O vacancy decorated with 2 H atoms close to the a-Al₂O₃/bixbyite-In₂O₃(001) interface, site in bixbyite In₂O₃, depth 7.3 Å, origin at interface 1
functional: hybrid DFT (HSE06)
remark: one site in one model; a metastable level; the passivant doesn't stay bonded at the defect; this method missed its lab check
E(+3/+2) − E_V in bixbyite In₂O₃: 2.10 eV